First-principles data

PBEsol predicts that BaHgAsF (P4/nmm) (remark: without LO-TO splitting) has a highest-frequency Γ mode without LO–TO splitting of 237 1/cm.